DFT results

crystal, space group, case, functional, remark, result, lab value
CdBiO2Cl, -, "neutral Bi vacancy in a sheet, 20-atom cell", GGA-PBEsol, doubtful, electron affinity χ 6.31 eV, -
rock-salt europium monoxide, -, -, DFT-LDA, -, mean Fermi speed 1.719 10⁵ m/s; maximum spin magnetic moment on a single atom 7.101 μ_B, "ordered moment 6.9 μB (rock salt, for Eu)"
TaWMo, Fmm2, "(100) surface, 7.9 Å film", GGA-PBEsol, -, work function φ 4.17 eV, -
Al8TiTa, "P2/m, monoclinic", -, revPBE, -, N(E) within ~0.4 eV of E_F 0.531 states/eV per atom, -
MgAl3B8, P6/mmm, "neutral Al vacancy (site 2 of 2), 48-atom cell", GGA-PBE, -, N(E) within ~0.4 eV of E_F 0.112 states/eV per atom, -
ilmenite CdSnO3, R-3, "(11-20) surface, 5.5 Å film", PBE0@PBE, -, electron affinity χ 4.85 eV, -
tetragonal YC2, I4/mmm, "Ca substituting for Y, 1 in 8", GGA-PBEsol, -, N(E) within ~0.4 eV of E_F 0.239 states/eV per atom, -
MoSTe, "Cm, monoclinic", -, MACE-MPA-0+D3(BJ) (machine-learned potential), -, E_form -0.58 eV/atom, -